First-principles data

| Compound | Symmetry | Functional | Volume [Å³ per atom] |
|---|---|---|---|
| BeCd2ZnS4 | R3m | HSE06 | 21.1 |